Computed values

When an O atom (bonded to 3 Ga and 1 Zn; to 2 Ga and 1 Zn without the defect; 3.58 Å from the defect) at interstitial H (charge -1; as a hydroxyl; nearest metals Ga at 2.5 Å, Zn at 2.5 Å, Ga at 2.6 Å, Ga at 2.7 Å and Ga at 2.9 Å) in amorphous Ga-Zn oxide (Ga:Zn = 5:1) is calculated with HSE06 on r2SCAN geometries (remark: such values missed their lab check; a learned potential made the glass; metals trap two of the electrons), the electric quadrupole coupling constant C_Q of the O-17 nucleus is 2.81 MHz.